First-principles data

Calculations on TaW (space group Cmmm) with WC yield a N(E) within ~0.2 eV of EF of 0.699 states/eV per atom and a ⟨vF⟩ of 6.723 10⁵ m/s.
Calculations on Cu2ZrP2 (space group P-3m1) (under uniaxial strain of -1.2% in the [0001] direction) with DFT-PBEsol yield a N(E) within ~0.2 eV of EF of 0.139 states/eV per atom and an E(ε) − E(0) of 1.439 meV per atom.
With WC, we obtain for Hf4Sn2CN (space group P-3m1) (using the Ti4Sn2CN cell parameters) a N(E) within ~0.2 eV of EF of 0.288 states/eV per atom.
With DFT-PBE, we obtain for InSbPAs (space group Pmm2) (remark: doubtful) a N(E) within ~0.2 eV of EF of 0.258 states/eV per atom and a ⟨vF⟩ of 5.977 10⁵ m/s.
With r2SCAN+rVV10, we obtain for GeSe2 (space group P-3m1) a N(E) within ~0.2 eV of EF of 0.130 states/eV per atom.
With DFT-PBEsol, we obtain for VZrTiN3 (space group P3m1) a N(E) within ~0.2 eV of EF of 0.503 states/eV per atom.
Calculations on SrP2 (space group I4/mmm) with DFT-PBE yield a N(E) within ~0.2 eV of EF of 0.580 states/eV per atom and a ⟨vF⟩ of 6.053 10⁵ m/s.
Calculations on ZrV4N5 (space group Immm) (under uniaxial strain of +2.4% in the [100] direction) with revTPSS yield a N(E) within ~0.2 eV of EF of 0.700 states/eV per atom.
Calculations on Ni2Cu5 (space group C2/m) (+2.4% isotropic strain within the (001) plane) with DFT-PBEsol yield a N(E) within ~0.2 eV of EF of 0.540 states/eV per atom, an E(ε) − E(0) of 8.148 meV per atom and a ⟨σ∥⟩ (tension positive) of 4.561 GPa.
Calculations on ordered GaAs0.5Sb0.5 (space group R3m) (under uniaxial strain of +1.5% in the [0001] direction) with r2SCAN+rVV10 yield a N(E) within ~0.2 eV of EF of 0.015 states/eV per atom.
Calculations on ZrSi3C2Ge2 (space group Pm) with DFT-r2SCAN yield a N(E) within ~0.2 eV of EF of 0.091 states/eV per atom.
Calculations on CrNbS2Se2 (space group P3m1) with rev-vdW-DF2 yield a N(E) within ~0.2 eV of EF of 0.537 states/eV per atom.
With DFT-PBE, we obtain for MoAg (space group Cmmm) a N(E) within ~0.2 eV of EF of 0.698 states/eV per atom and a ⟨vF⟩ of 5.608 10⁵ m/s.
With LDA+SOC, we obtain for PbPtS4 (space group P-3m1) a N(E) within ~0.2 eV of EF of 0.212 states/eV per atom.
Calculations on InGaPSb (space group P3m1) (applied [1-100]–[11-20] shear of +4.5%) with PBE+SOC yield a N(E) within ~0.2 eV of EF of 0.147 states/eV per atom.
Calculations on Sc2FeAlO6 (space group C2/m) with LAK yield a N(E) within ~0.2 eV of EF of 0.103 states/eV per atom and a degree of spin polarisation around EF of -9.69 %.
With DFT (LDA), we obtain for Ir4Ni2Ge3 (space group Amm2) a N(E) within ~0.2 eV of EF of 0.725 states/eV per atom.
Calculations on MgAgZn2 (space group Fm-3m) (pressure: 4 GPa) with DFT (LDA) yield a N(E) within ~0.2 eV of EF of 0.230 states/eV per atom and a ⟨vF⟩ of 12.73 10⁵ m/s.
With LAK, we obtain for MnPtNi6 (space group P4/mmm) a N(E) within ~0.2 eV of EF of 0.878 states/eV per atom, a degree of spin polarisation around EF of -66.98 % and a maximum site-projected spin moment of 3.636 Bohr magnetons.
Calculations on ordered Cu2Sb0.5As0.5 (space group P4mm) (under uniaxial strain of +2% in the [100] direction) with DFT-PBE yield a N(E) within ~0.2 eV of EF of 0.315 states/eV per atom.
Calculations on AuBiH4 (space group Cmmm) with rev-vdW-DF2 yield a N(E) within ~0.2 eV of EF of 0.236 states/eV per atom.
Calculations on InP (space group P4/mmm) with PBE+SOC (remark: doubtful) yield a N(E) within ~0.2 eV of EF of 0.519 states/eV per atom and a ⟨vF⟩ of 10.42 10⁵ m/s.
Calculations on Ru3Ir (space group Pmm2) (-1.5% isotropic strain within the (010) plane) with DFT-r2SCAN yield a N(E) within ~0.2 eV of EF of 0.780 states/eV per atom, a ⟨vF⟩ of 6.084 10⁵ m/s, an E(ε) − E(0) of 15.53 meV per atom and a ⟨σ∥⟩ (tension positive) of -12.25 GPa.
With DFT (LDA), we obtain for PtInTl (space group F-43m) a N(E) within ~0.2 eV of EF of 0.439 states/eV per atom and a ⟨vF⟩ of 9.281 10⁵ m/s.